Simulation summary

corundum (aluminum oxide), (Ga_Al–N_O) defect complex, ground-state structure at each charge state q by DD-r²SCAN (remark: the spin is unsure; not checked against measurements) -> lowest principal value of the elastic dipole tensor for q = +1, EF = E_VBM (positive = expansive) 3.6 eV, intermediate principal value of the elastic dipole tensor (positive = expansive) for charge state +1, Fermi level at the VBM 12.4 eV, highest principal component of the elastic dipole tensor, P_max (charge state +1, Fermi level at the valence band maximum, positive for expansion of the host) 15.3 eV
β-gallium(III) oxide, (Si_Ga–Zn_Ga) defect complex, ground-state structure at each charge state q by DFT (r2SCAN) (remark: not checked against measurements) -> lowest eigenvalue of the elastic dipole tensor in charge state 0 (positive for lattice expansion) -3.9 eV, intermediate principal elastic dipole component, charge 0 (sign convention: positive = expansive) -2.6 eV, P1 in the 0 charge state (elastic dipole principal values ordered P1 ≥ P2 ≥ P3, positive for dilatation of the crystal) -2.0 eV
cubic cadmium telluride, (Na_Cd–H_i) defect complex, ground-state structure at each charge state q by DFT (r2SCAN) (remark: not checked against measurements) -> lowest eigenvalue of the elastic dipole tensor in charge state 0 (positive for lattice expansion) -0.7 eV, intermediate principal elastic dipole component, charge 0 (sign convention: positive = expansive) 3.2 eV, P1 in the 0 charge state (elastic dipole principal values ordered P1 ≥ P2 ≥ P3, positive for dilatation of the crystal) 3.2 eV
wurtzite gallium nitride (P6_3mc), (Ge_Ga–Mn_Ga) defect complex, ground-state structure at each charge state q by DFT (r2SCAN) (remark: not checked against measurements) -> lowest principal value of the elastic dipole tensor for q = +1, EF = E_VBM (positive = expansive) -5.3 eV, intermediate principal value of the elastic dipole tensor (positive = expansive) for charge state +1, Fermi level at the VBM 3.4 eV, highest principal component of the elastic dipole tensor, P_max (charge state +1, Fermi level at the valence band maximum, positive for expansion of the host) 4.7 eV
monoclinic zirconium dioxide (P2_1/c), (C_O–Ti_Zr) defect complex, ground-state structure at each charge state q by hybrid DFT (HSE06) (remark: not checked against measurements) -> lowest principal value of the elastic dipole tensor for q = -2, EF = E_VBM (positive = expansive) -2.3 eV, intermediate principal value of the elastic dipole tensor (positive = expansive) for charge state -2, Fermi level at the VBM 0.7 eV, highest principal component of the elastic dipole tensor, P_max (charge state -2, Fermi level at the valence band maximum, positive for expansion of the host) 8.2 eV
tetragonal germania, Ti_i, at the lowest point of the migration energy curve by DFT (r2SCAN) (remark: not checked against measurements) -> lowest principal value of the elastic dipole tensor for q = +2, EF = E_VBM (positive = expansive) 33.1 eV, intermediate principal value of the elastic dipole tensor (positive = expansive) for charge state +2, Fermi level at the VBM 45.7 eV, highest principal component of the elastic dipole tensor, P_max (charge state +2, Fermi level at the valence band maximum, positive for expansion of the host) 46.7 eV
4H-silicon carbide, (S_C–Ti_Si) defect complex, ground-state structure at each charge state q by DFT (r2SCAN) (remark: not checked against measurements) -> lowest principal value of the elastic dipole tensor for q = +2, EF = E_VBM (positive = expansive) 1.8 eV, intermediate principal value of the elastic dipole tensor (positive = expansive) for charge state +2, Fermi level at the VBM 28.4 eV, highest principal component of the elastic dipole tensor, P_max (charge state +2, Fermi level at the valence band maximum, positive for expansion of the host) 28.4 eV
monoclinic HfO2 (P21/c), Sc on Hf's site next to Y on Hf's site, in its lowest form at each charge by DD-r²SCAN (remark: the pair may not be bound; not checked against measurements) -> lowest principal value of the elastic dipole tensor for q = -2, EF = E_VBM (positive = expansive) 7.9 eV, intermediate principal value of the elastic dipole tensor (positive = expansive) for charge state -2, Fermi level at the VBM 9.2 eV, highest principal component of the elastic dipole tensor, P_max (charge state -2, Fermi level at the valence band maximum, positive for expansion of the host) 18.5 eV
ordered Hf0.5Zr0.5O2 (Pc), (Mg_Hf–Ti_Hf) defect complex, ordered phase of the alloy, minimum-energy defect configuration at each q by hybrid DFT (HSE06) (remark: not checked against measurements) -> lowest principal value of the elastic dipole tensor for q = -2, EF = E_VBM (positive = expansive) -4.5 eV, intermediate principal value of the elastic dipole tensor (positive = expansive) for charge state -2, Fermi level at the VBM 0.8 eV, highest principal component of the elastic dipole tensor, P_max (charge state -2, Fermi level at the valence band maximum, positive for expansion of the host) 2.1 eV
C (Fd-3m), Sb on C's site next to a vacancy of C, in the lowest form on its migration path by hybrid DFT (HSE06) (remark: depends on the cell's size; the same calculation in r2SCAN missed its lab check) -> lowest principal value of the elastic dipole tensor for q = -1, EF = E_VBM (positive = expansive) -2.9 eV, intermediate principal value of the elastic dipole tensor (positive = expansive) for charge state -1, Fermi level at the VBM 48.4 eV, highest principal component of the elastic dipole tensor, P_max (charge state -1, Fermi level at the valence band maximum, positive for expansion of the host) 48.4 eV
α-quartz silica (P3_221), (B_Si–K_i) defect complex, ground-state structure at each charge state q by DD-r²SCAN (remark: the supercell may bias an open shell's anisotropy; not checked against measurements) -> lowest principal value of the elastic dipole tensor for q = +1, EF = E_VBM (positive = expansive) -2.8 eV, intermediate principal value of the elastic dipole tensor (positive = expansive) for charge state +1, Fermi level at the VBM 11.3 eV, highest principal component of the elastic dipole tensor, P_max (charge state +1, Fermi level at the valence band maximum, positive for expansion of the host) 16.3 eV
diamond cubic silicon, (C_Si–Zn_Si) defect complex, ground-state structure at each charge state q by DD-r²SCAN -> lowest principal value of the elastic dipole tensor for q = -1, EF = E_VBM (positive = expansive) -19.3 eV, intermediate principal value of the elastic dipole tensor (positive = expansive) for charge state -1, Fermi level at the VBM -12.5 eV, highest principal component of the elastic dipole tensor, P_max (charge state -1, Fermi level at the valence band maximum, positive for expansion of the host) -9.1 eV
wurtzite aluminum nitride, (Hf_Al–Sc_Al) defect complex, ground-state structure at each charge state q by DD-r²SCAN (remark: not checked against measurements) -> lowest principal value of the elastic dipole tensor for q = -1, EF = E_VBM (positive = expansive) 7.6 eV, intermediate principal value of the elastic dipole tensor (positive = expansive) for charge state -1, Fermi level at the VBM 33.2 eV, highest principal component of the elastic dipole tensor, P_max (charge state -1, Fermi level at the valence band maximum, positive for expansion of the host) 33.5 eV
rhombohedral perovskite LAO, (Ca_La–Ca_La) defect complex, ground-state structure at each charge state q by hybrid DFT (HSE06) (remark: rough, as the host's stress is far from linear; the supercell may bias an open shell's anisotropy; not checked against measurements) -> lowest principal value of the elastic dipole tensor for q = +1, EF = E_VBM (positive = expansive) -10.7 eV, intermediate principal value of the elastic dipole tensor (positive = expansive) for charge state +1, Fermi level at the VBM -3.4 eV, highest principal component of the elastic dipole tensor, P_max (charge state +1, Fermi level at the valence band maximum, positive for expansion of the host) 2.8 eV
Si2N2O (Cmc21), vacancy of O next to a vacancy of Si, in its lowest form at each charge by DFT (r2SCAN) (remark: the supercell may bias an open shell's anisotropy; not checked against measurements) -> lowest principal value of the elastic dipole tensor for q = -1, EF = E_VBM (positive = expansive) 2.6 eV, intermediate principal value of the elastic dipole tensor (positive = expansive) for charge state -1, Fermi level at the VBM 2.9 eV, highest principal component of the elastic dipole tensor, P_max (charge state -1, Fermi level at the valence band maximum, positive for expansion of the host) 9.7 eV
CaF2 (Fm-3m), Na on Ca's site next to a vacancy of Ca, in the lowest form on its migration path by hybrid DFT (HSE06) (remark: the pair may not be bound; not checked against measurements) -> lowest principal value of the elastic dipole tensor for q = -3, EF = E_VBM (positive = expansive) 14.1 eV, intermediate principal value of the elastic dipole tensor (positive = expansive) for charge state -3, Fermi level at the VBM 14.3 eV, highest principal component of the elastic dipole tensor, P_max (charge state -3, Fermi level at the valence band maximum, positive for expansion of the host) 14.3 eV